Computed values

Calculations on a neutral Pb vacancy in rock-salt lead(II) selenide (Pb-rich) with r²SCAN+rVV10 yield a ΔE_f of 1.99 eV. Calculations on a neutral Cu vacancy in Tl2Cu2Hf3Se8 [C2/m] (Cu-rich) with r²SCAN yield a ΔE_f of 0.70 eV. Calculations on a neutral Sn vacancy in Cs3AgSn4 [Pmmn] (Sn-rich) with r²SCAN+rVV10 yield a ΔE_f of 1.79 eV. With r²SCAN, we obtain for a neutral O vacancy in ilmenite-type manganese metastannate (O-rich) a ΔE_f of 4.18 eV. With r²SCAN, we obtain for a neutral C vacancy in V2ReC [P63/mmc] (C-rich) a ΔE_f of 2.12 eV. With r²SCAN, we obtain for a neutral O vacancy in Li5Cu2Ni3O10 [P-1] (O-rich) a ΔE_f of 1.58 eV. With r²SCAN+rVV10, we obtain for a neutral Te vacancy in Ag2BeSnTe4 [I-42m] (Te-rich) a ΔE_f of 1.42 eV. With r²SCAN+rVV10, we obtain for a neutral Te vacancy in Tb4Sb3Te [Pm-3m] (Te-rich) a ΔE_f of 4.48 eV.